Simulation summary

Calculations on orthorhombic AgCa<sub>3</sub>Ir (space group No. 69) with r2SCAN yield a real part of the dielectric function at 633 nm of -5.4 and an imaginary part of the dielectric constant at a wavelength of 633 nm of 12.

Calculations on Cd2Sn2Sb3P (space group C2) with r2SCAN+rVV10 yield a shortest Sn–P bond length of 2.55 Å, a shortest Cd–P bond length of 2.56 Å, a shortest Cd–Sb bond length of 2.79 Å and a shortest Sn–Sb bond length of 2.80 Å.

With r2SCAN+U, we obtain for monoclinic Ba<sub>5</sub>Mo<sub>2</sub>O<sub>10</sub> (space group No. 9) a conduction-band effective mass along a of 4.1 m₀ and an effective electron mass in the b direction of 16 m₀.

Calculations on Cs1 F6 Na1 Pu1 (space group P-31c, no. 163) with HSE06 yield a computed lowest direct bandgap of 3.99 eV.

With r2SCAN, we obtain for Ba2CaMoO6 (space group C2/m) a shortest Mo–O bond length of 1.92 Å, a shortest Ca–O bond length of 2.29 Å and a shortest Ba–O bond length of 2.76 Å.

Calculations on CsNiCl3-type cesium cadmium bromide with r2SCAN+rVV10 shifted to the HSE06 gap yield an absorption threshold for vertical transitions at α = 1 μm⁻¹ of 4.54 eV, a computed absorption onset energy minus bandgap of 0.42 eV, an absorption threshold for vertical transitions at α = 10 μm⁻¹ of 4.92 eV, a linear absorption coefficient (direct transitions, 589 nm) of 0.00 per μm and an ideal solar cell efficiency for a 0.5 μm thick absorber with direct absorption only of 0.0 %.

With r2SCAN, we obtain for monoclinic Rb<sub>2</sub>WO<sub>4</sub> (rubidium tungstate) (space group No. 12) an elastic modulus c<sub>46</sub> of 1.1 GPa.

With r2SCAN+U+rVV10 shifted to the HSE06 gap, we obtain for monoclinic Br<sub>6</sub>CsPbV (space group No. 5) a computed absorption onset energy minus bandgap of 0.02 eV, an absorption threshold for vertical transitions at α = 10 μm⁻¹ of 3.89 eV, a linear absorption coefficient (direct transitions, 589 nm) of 0.00 per μm and an ideal solar cell efficiency for a 0.5 μm thick absorber with direct absorption only of 15.3 %.

Calculations on monoclinic N<sub>3</sub>Na<sub>4</sub>Tc (space group No. 9) with r2SCAN shifted to the HSE06 gap yield an absorption threshold for vertical transitions at α = 1 μm⁻¹ of 3.03 eV, a computed absorption onset energy minus bandgap of 0.13 eV, an absorption threshold for vertical transitions at α = 10 μm⁻¹ of 3.98 eV, a linear absorption coefficient (direct transitions, 589 nm) of 0.00 per μm and an ideal solar cell efficiency for a 0.5 μm thick absorber with direct absorption only of 4.1 %.

Calculations on triclinic C<sub>15</sub>H<sub>10</sub>N<sub>2</sub>S (space group No. 2) with r2SCAN+rVV10 shifted to the HSE06 gap yield an absorption threshold for vertical transitions at α = 1 μm⁻¹ of 3.57 eV, a computed absorption onset energy minus bandgap of 0.18 eV, an absorption threshold for vertical transitions at α = 10 μm⁻¹ of 3.67 eV, a linear absorption coefficient (direct transitions, 589 nm) of 0.00 per μm and an ideal solar cell efficiency for a 0.5 μm thick absorber with direct absorption only of 1.0 %.

Calculations on tetragonal Au<sub>4</sub>CuPd<sub>4</sub> (space group No. 139) with r2SCAN yield a C<sub>abs</sub>/V of a small sphere in water (400–700 nm) of 21 μm²/μm³ and a C<sub>abs</sub>/V of a small sphere in water (700–1350 nm) of 4.7 μm²/μm³.

With r2SCAN+U, we obtain for AgBiCuO4 (space group Imma) a Cu local moment of 0.67 μB.

With r2SCAN, we obtain for monoclinic TlCmW<sub>2</sub>O<sub>8</sub> (space group No. 15) a formation energy per atom of -2.53 eV per atom.

Calculations on LaTi2Ir2 (space group I4/mmm) with r2SCAN yield a formation energy per atom of -0.88 eV per atom.

With r2SCAN, we obtain for tetragonal Ga<sub>3</sub>IrSc<sub>4</sub> (space group No. 123) a Ga 4p orbital occupancy per atom of 2.4 and a mean energy of the filled gallium 4p states measured from the Fermi level of -2.71 eV.

With r2SCAN, we obtain for Y2CoAl4Si2 (space group I4/mmm) a wavelength at the reflectance minimum of 480 nm and a reflectance at the dip minimum of 42 %.

With r2SCAN, we obtain for orthorhombic Ba<sub>4</sub>InZn<sub>3</sub> (space group No. 25) a first-neighbor distance r(Zn–Zn) of 2.53 Å, a shortest Zn–In bond length of 2.64 Å and a shortest Ba–Zn bond length of 3.38 Å.

With r2SCAN+rVV10, we obtain for orthorhombic La<sub>3</sub>OSn (space group No. 65) an electronic density of states at the Fermi level N(E<sub>F</sub>) of 0.71 per eV per atom.

Calculations on tetragonal Co<sub>3</sub>Fe (space group No. 139) with r2SCAN yield a C<sub>abs</sub>/V of a small sphere in water (400–700 nm) of 15 μm²/μm³ and a C<sub>abs</sub>/V of a small sphere in water (700–1350 nm) of 4.5 μm²/μm³.

Calculations on monoclinic AsSc<sub>3</sub>Te<sub>2</sub> (space group No. 12) with r2SCAN yield a spectral reflectance R(λ) at 450 nm of 30 %, a spectral reflectance R(λ) at 550 nm of 28 %, a spectral reflectance R(λ) at 633 nm of 26 % and a spectral reflectance R(λ) at 650 nm of 26 %.

With r2SCAN+rVV10, we obtain for C14H40N6O16 (space group P-1) a hole eff. mass (14° from [110]) of 14 m₀.

Calculations on rhombohedral Be<sub>2</sub>CsF<sub>8</sub>U (space group No. 155) with r2SCAN+U yield a CBM effective mass of 2.80 m₀.

With r2SCAN, we obtain for Ba3AlSn2O9 (space group P-3m1) an ε<sub>2</sub> at 3 eV excluding the intraband (Drude) term of 0.13 and an ε<sub>2</sub> at 5 eV excluding the intraband (Drude) term of 0.69.

With r2SCAN, we obtain for hexagonal Sb<sub>3</sub>Sc<sub>10</sub>Te<sub>3</sub> (space group No. 189) a Te 5s orbital occupancy per atom of 1.7, a mean energy of the filled tellurium 5s states measured from the Fermi level of -13.12 eV, a Te 5p orbital occupancy per atom of 4.5 and a mean energy of the filled tellurium 5p states measured from the Fermi level of -4.89 eV.